Computed values

formula	space group	case	theory	remark	result
monoclinic ordered Ga<sub>0.125</sub>Al<sub>0.875</sub>N	Cm	titanium interstitial, chemically ordered alloy	HSE06	a lower state may be missing; this method missed its lab check on levels	zero-phonon line for electron capture in charge state +3 3.17 eV; lattice relaxation energy for electron capture by the +3 charge state 1.03 eV; emission peak energy for radiative electron capture in charge state +3 2.14 eV; emission linewidth at 300 K for electron capture by the +3 charge state 0.70 eV
tetragonal ZrO<sub>2</sub>:Si,Ce (P42/nmc, 6.25% Si and 6.25% Ce relative to all cations)	-	relaxed lattice parameters and positions (zero stress), one Zr<sub>28</sub>Si<sub>2</sub>Ce<sub>2</sub>O<sub>64</sub> SQS, no configurational averaging	LDA	the same calculation in r2SCAN+rVV10 missed its lab check; the cell is held, and may deform if free	orientationally averaged static dielectric constant, clamped cell 31.4; smallest principal value of ε<sub>r</sub>^S (static) 30.2; middle principal static relative permittivity at fixed strain 30.4; largest principal static ε<sub>r</sub> at constant strain 33.7